First-principles data

Q: What does rev-vdW-DF2 give for the band of the rock of CH3 bonded to Si (mixed with the antisymmetric Si-C stretch of CH3 bonded to Si; the 2nd highest in wavenumber of 3 such; 2 modes per cell) at the reacting site before the step O-SiMe3* + [AlMe2(OiPr)]2 → O-Al2Me3(OiPr)2* + SiMe4 (earlier: SiMe3(NMe2) binds at O-H and loses NMe2 as HNMe2) on α-cristobalite SiO2(101) with 4.9 single silanols per nm² (1.6 nm² cell) (remark: such values missed their lab check in r2SCAN+rVV10)?
A: The harmonic band position averaged over modes with intensities as weights is 748 cm⁻¹.